Task: estimate the r2SCAN result for rhodium substituting for silicon in 4H-SiC (No. 186) (4H polytype, +1 charge state at the silicon h site).
Answer: radial distance R of the 3 nearest C atoms from Rh 1.98 angstrom, Rh–C stretching force constant for the 3 nearest C neighbors 10.0 eV/Å², interatomic distance r(Rh–C) to the 4th closest C atom 2.00 angstrom and Rh–C stretching force constant for the 4th nearest C atom 9.8 eV/Å²